DFT results

compound	symmetry	theory	remark	total magnetic moment per atom [Bohr magnetons per atom]
barium iridium fluoride BaIrF6	R-3, No. 148	r²SCAN	the magnetic order is undecided	0.12
MgGe2Sb2Se2	R-3m	r2SCAN+rVV10	-	0.00